First-principles data

* Au$_3$VS$_2$Te$_2$ [Cmm2]: PBEsol hole conductivity effective mass (directional harmonic mean) 0.308 m₀, G$_{VRH}$ 17.52 GPa, modulus of elasticity (Hill average) 45.60 GPa, Poisson's ratio from the Hill-averaged bulk and shear moduli 0.301, longitudinal sound speed in the polycrystalline material 2.848 km s⁻¹
* LiAgTaNbO$_6$ [R3]: rSCAN (remark: doubtful) hole conductivity effective mass (directional harmonic mean) 1.948 m₀
* ordered Cd$_{0.5}$Mg$_{0.25}$Zn$_{0.25}$S$_{0.5}$Se$_{0.5}$ [Pm]: r2SCAN+D3(BJ) hole conductivity effective mass (directional harmonic mean) 0.411 m₀, highest Γ-point phonon frequency of the simulation cell 342.2 cm⁻¹, excess enthalpy over a mechanical mixture of Pm CdZnSSe and Pm CdMgSSe -9.973 meV per atom
* CsCuC$_2$ [P4/mmm]: LDA (remark: doubtful) hole conductivity effective mass (directional harmonic mean) 0.674 m₀
* Sr$_3$Zn$_3$BiAs$_2$H$_3$ [R3]: LDA+U hole conductivity effective mass (directional harmonic mean) 0.399 m₀, excess enthalpy over a mechanical mixture of P3m1 SrZnBiH and P3m1 SrZnAsH 11.26 meV per atom
* Cs$_3$At$_2$IBr$_3$Cl$_3$ [Cm]: r2SCAN+D3(BJ)-ATM (remark: doubtful) hole conductivity effective mass (directional harmonic mean) 1.406 m₀
* Cs$_2$PbH$_4$ [I4/mmm]: vdW-DF2 hole conductivity effective mass (directional harmonic mean) 0.121 m₀, G$_{VRH}$ 9.63 GPa, modulus of elasticity (Hill average) 24.22 GPa, C11 37.69 GPa, C12 7.11 GPa
* KLiNb2O6 [R3]: PBEsol (remark: doubtful) hole conductivity effective mass (directional harmonic mean) 2.375 m₀
* MgPbSSe [P-6m2]: GLLB-SC hole conductivity effective mass (directional harmonic mean) 0.390 m₀
* SrRh$_2$P$_2$ [P3$_2$21]: HSE06 (remark: doubtful) hole conductivity effective mass (directional harmonic mean) 0.527 m₀
* InAl2AsPSb [C2]: optB88-vdW (remark: doubtful) hole conductivity effective mass (directional harmonic mean) 0.161 m₀
* Cs$_2$CuAuI$_6$ [I4/mmm]: r²SCAN hole conductivity effective mass (directional harmonic mean) 0.388 m₀
* LuGa$_4$AlP$_6$ [P3m1]: r²SCAN hole conductivity effective mass (directional harmonic mean) 0.339 m₀
* K$_2$ZrTeO$_6$ [Fm-3m]: MGGAC (remark: doubtful) hole conductivity effective mass (directional harmonic mean) 1.474 m₀
* ordered Sn$_{0.125}$Si$_{0.875}$C [F-43m]: LDA hole conductivity effective mass (directional harmonic mean) 0.662 m₀
* KSr2O6I [R-3]: optB86b-vdW hole conductivity effective mass (directional harmonic mean) 2.680 m₀
* Pb$_5$ZnS$_5$Te [Cm]: r²SCAN hole conductivity effective mass (directional harmonic mean) 0.349 m₀
* Ba$_5$V$_4$O$_{15}$ [P-3m1]: HLE17 (remark: doubtful) hole conductivity effective mass (directional harmonic mean) 1.769 m₀
* CdAt$_2$ [R-3m]: rMS-RPBEl hole conductivity effective mass (directional harmonic mean) 0.752 m₀
* ordered Cd$_{0.25}$Zn$_{0.75}$Se$_{0.75}$Te$_{0.25}$ [Pmm2]: r2SCAN-L hole conductivity effective mass (directional harmonic mean) 0.262 m₀
* Ag3VTe4 [P-43m]: r²SCAN hole conductivity effective mass (directional harmonic mean) 0.467 m₀
* BiGaO3 [Pmc21]: PBEsol hole conductivity effective mass (directional harmonic mean) 1.094 m₀, G$_{VRH}$ 52.52 GPa, modulus of elasticity (Hill average) 134.3 GPa, Poisson's ratio from the Hill-averaged bulk and shear moduli 0.278, longitudinal sound speed in the polycrystalline material 4.491 km s⁻¹, polycrystalline transverse sound velocity 2.489 km s⁻¹
* ordered GaP$_{0.25}$As$_{0.5}$Sb$_{0.25}$ [P-42m]: r²SCAN hole conductivity effective mass (directional harmonic mean) 0.113 m₀
* SrLiN [I4mm]: SCAN hole conductivity effective mass (directional harmonic mean) 0.771 m₀